Calculated properties

| Crystal | Space group | Case | Functional | Remark | Surface energy per unit area [J m-2] |
|---|---|---|---|---|---|
| orthorhombic AlCuMg3Te5 | C222 | (501)-oriented surface | r²SCAN+rVV10 | - | 0.49 |
| tetragonal Ba2FGaHfO5 | I4mm | (100)-oriented surface | DFT (r2SCAN) | - | 1.27 |
| tetragonal Nb2O6Ta | P-42_1m | (100)-oriented surface | DFT (r2SCAN) | - | 1.27 |
| SiTe2 | I-42d | (213) surface | r²SCAN+rVV10 | may be polar | 0.56 |
| cubic P4SiSr4 | P-43n | (111)-oriented surface | r²SCAN+rVV10 | may be polar | 1.17 |
| hexagonal B4CKN3 | P6_3/mmc | (0001)-oriented surface | DFT (r2SCAN) | may be polar | 0.57 |
| Zn8Ga4TaSb3N16 | P1 | (11-1) surface | DFT (r2SCAN) | may be polar | 1.38 |
| GdAg11AlAs3Se16 | Pm | (20-1) surface | r²SCAN+rVV10 | perhaps lowered by a distortion | 0.36 |